At the PBEsol on HSE06 geometries level, interstitial N in InGaZnO4 in P2/m (Ga and Zn ordered in rows, charge +2, spin 1/2, about Cs symmetry, nucleus: In with 6 O at 2.09 to 2.43 Å and 1 N at 2.20 Å, 2.2 Å from the atom with the most spin) (remark: the isotropic part lacks core polarization) shows an A_iso(¹¹⁵In) of -47.5 MHz and a ¹¹⁵In anisotropic HF coupling A_aniso (A∥ = A_iso + 2A_aniso) of -2.51 MHz.
At the PBEsol on HSE06 geometries level, N_O in bixbyite In₂O₃ in Ia3̄, No. 206 (charge 0, spin 1/2, about C1 symmetry, nucleus: In with 5 O at 2.14 to 2.27 Å and 1 N at 2.18 Å, 2.18 Å from the atom with the most spin) (remark: the isotropic part lacks core polarization) shows an A_iso(¹¹⁵In) of -153 MHz and a ¹¹⁵In anisotropic HF coupling A_aniso (A∥ = A_iso + 2A_aniso) of -2.58 MHz.